rhombohedral Bi2Te3 [R-3m], Mg on Bi's site, with the pure elements as reservoirs / rev-vdW-DF2 with HSE06 band edges (remark: not checked against measurements) / formation energy with Fermi level in mid gap: -0.95 eV / most stable charge with Fermi level in mid gap: -1 e
cubic Zn4SeS3 [P-43m, no. 215], Ge dopant on a Se site (Ge_Se), ordered phase of the alloy, optimal growth conditions for incorporation, chemical potentials of 0 eV (Ge) and -1.7 eV (Se) relative to their elemental references / r2SCAN with HSE06 band edges (remark: not checked against measurements) / formation energy with Fermi level in mid gap: 2.50 eV
cubic AlIn3As4 [P-43m, no. 215], Ar at an interstitial site (Ar_i), ordered compound, μi set to the pure elements / r2SCAN+rVV10 with HSE06 band edges (remark: a lower state may be missing; not checked against measurements) / formation energy with Fermi level in mid gap: 3.28 eV / most stable charge with Fermi level in mid gap: 0.00 e
Aurivillius-phase Ta2Bi2SrO9 [Cmc21, no. 36], Ca dopant on a Bi site (Ca_Bi), μi = μi(pure element) for every species / hybrid DFT (HSE06) (remark: not checked against measurements) / formation energy with Fermi level in mid gap: -3.53 eV / most stable charge with Fermi level in mid gap: -1 e / formation energy with Fermi level at valence band top (charge +1): -3.56 eV / formation energy with Fermi level at valence band top (charge -1): -1.65 eV
cubic Al3InP4 [P-43m, no. 215], Zr dopant on an Al site (Zr_Al), ordered compound, μi set to the pure elements / rev-vdW-DF2 with HSE06 band edges (remark: not checked against measurements) / formation energy with Fermi level in mid gap: 0.77 eV / most stable charge with Fermi level in mid gap: 1 e
triclinic Ge4Se3S [P-1, no. 2], P dopant on a Se site (P_Se), ordered alloy, Wyckoff position 2i, CN = 3 (Ge), d_avg = 2.56 Å, Δμ = 0 relative to the pure elements / r2SCAN+rVV10 with HSE06 band edges (remark: not checked against measurements) / formation energy with Fermi level in mid gap: 0.82 eV / most stable charge with Fermi level in mid gap: -1 e
luzonite Ga3AlAs4 [P-43m], Sc on Ga's site, an ordered alloy, with the pure elements as reservoirs / r2SCAN with HSE06 band edges (remark: not checked against measurements) / formation energy with Fermi level in mid gap: -0.71 eV / most stable charge with Fermi level in mid gap: 0.00 e
cubic Al3InAs4 [P-43m, no. 215], Li dopant on an Al site (Li_Al), ordered compound, μi set to the pure elements / r2SCAN with HSE06 band edges (remark: not checked against measurements) / formation energy with Fermi level in mid gap: 1.04 eV / most stable charge with Fermi level in mid gap: -2 e
triclinic Ge4SeS3 [P-1, no. 2], Pd at an interstitial site (Pd_i), ordered compound, μi set to the pure elements / rev-vdW-DF2 with HSE06 band edges (remark: a lower state may be missing; not checked against measurements) / formation energy with Fermi level in mid gap: 0.40 eV / most stable charge with Fermi level in mid gap: 0.00 e
MgZn7Se8 [F-43m], Ir on Zn's site, an ordered alloy, on the 4b site with 4 Se neighbours at a mean 2.47 Å, with the pure elements as reservoirs / r2SCAN with HSE06 band edges (remark: not checked against measurements) / formation energy with Fermi level in mid gap: 3.55 eV / most stable charge with Fermi level in mid gap: 0.00 e
rutile GeO2, Ti at an interstitial site (Ti_i), μi = μi(pure element) for every species / hybrid DFT (HSE06) (remark: a lower state may be missing; a hybrid suits this metal reservoir poorly; not checked against measurements) / formation energy with Fermi level in mid gap: -1.67 eV / most stable charge with Fermi level in mid gap: 4 e / formation energy with Fermi level at valence band top (charge +4): -9.22 eV / formation energy with Fermi level at valence band top (charge +2): -4.53 eV
orthorhombic Si2CN4 [Aea2, no. 41], Nb dopant on a C site (Nb_C), μi = μi(pure element) for every species / rev-vdW-DF2 with HSE06 band edges (remark: not converged with the cell's size; not checked against measurements) / formation energy with Fermi level in mid gap: 1.26 eV / most stable charge with Fermi level in mid gap: 1 e
ferroelectric TaLiO3, Br dopant on an O site (Br_O), μi = μi(pure element) for every species / hybrid DFT (HSE06) (remark: not checked against measurements) / formation energy with Fermi level in mid gap: 3.83 eV / most stable charge with Fermi level in mid gap: 1 e / formation energy with Fermi level at valence band top (charge +3): -1.83 eV / formation energy with Fermi level at valence band top (charge +1): 1.12 eV / formation energy with Fermi level at valence band top (charge 0): 6.30 eV
tetragonal Al2SbAs [P-4m2, no. 115], Ni dopant on an Al site (Ni_Al), ordered compound, μi set to the pure elements / rev-vdW-DF2 with HSE06 band edges (remark: not checked against measurements) / formation energy with Fermi level in mid gap: 1.72 eV / most stable charge with Fermi level in mid gap: 0.00 e
tetragonal AlInP2 [P-4m2, no. 115], Ga dopant on an Al site (Ga_Al), μi = μi(pure element) for every species / rev-vdW-DF2 with HSE06 band edges (remark: not checked against measurements) / formation energy with Fermi level in mid gap: 0.54 eV / most stable charge with Fermi level in mid gap: 0.00 e
monoclinic WO3 [P21/c, no. 14], Mn at an interstitial site (Mn_i), μi = μi(pure element) for every species / rev-vdW-DF2 with HSE06 band edges (remark: a lower state may be missing; not checked against measurements) / formation energy with Fermi level in mid gap: -4.72 eV / most stable charge with Fermi level in mid gap: 4 e
2H-MoTe2 [P63/mmc], interstitial Ta, with the pure elements as reservoirs / r2SCAN+rVV10 with HSE06 band edges (remark: a lower state may be missing; not converged with the cell's size; not checked against measurements) / formation energy with Fermi level in mid gap: 1.88 eV / most stable charge with Fermi level in mid gap: 0.00 e
3R-MoS2 [R3m], K on Mo's site, with the pure elements as reservoirs / r2SCAN+rVV10 with HSE06 band edges (remark: not checked against measurements) / formation energy with Fermi level in mid gap: 7.14 eV / most stable charge with Fermi level in mid gap: -1 e
monoclinic BiSbTe3 [P2/m, no. 10], Er dopant on a Sb site (Er_Sb), ordered compound, μi set to the pure elements / hybrid DFT (HSE06) (remark: an unsure finite-size correction; the guest's 4f shell is frozen; not checked against measurements) / formation energy with Fermi level in mid gap: -3.61 eV / most stable charge with Fermi level in mid gap: 0.00 e / formation energy with Fermi level at valence band top (charge 0): -3.61 eV
cubic BAs [F-43m], Bi on As's site, with the pure elements as reservoirs / rev-vdW-DF2 with HSE06 band edges (remark: not checked against measurements) / formation energy with Fermi level in mid gap: 2.60 eV / most stable charge with Fermi level in mid gap: 0.00 e
zinc-blende BP, Bi dopant on a P site (Bi_P), μi = μi(pure element) for every species / r2SCAN with HSE06 band edges (remark: not converged with the cell's size; not checked against measurements) / formation energy with Fermi level in mid gap: 4.18 eV / most stable charge with Fermi level in mid gap: 0.00 e
hafnon (HfSiO4), As at an interstitial site (As_i), μi = μi(pure element) for every species / rev-vdW-DF2 with HSE06 band edges (remark: a lower state may be missing; not checked against measurements) / formation energy with Fermi level in mid gap: 7.91 eV / most stable charge with Fermi level in mid gap: 1 e
trigonal YOF, Br dopant on a F site (Br_F), μi = μi(pure element) for every species / rev-vdW-DF2 with HSE06 band edges (remark: not checked against measurements) / formation energy with Fermi level in mid gap: 5.99 eV / most stable charge with Fermi level in mid gap: 0.00 e
tetragonal ZrSiO4 [I41/amd, no. 141], Ru dopant on a Zr site (Ru_Zr), μi = μi(pure element) for every species / rev-vdW-DF2 with HSE06 band edges (remark: not checked against measurements) / formation energy with Fermi level in mid gap: 11.05 eV / most stable charge with Fermi level in mid gap: 0.00 e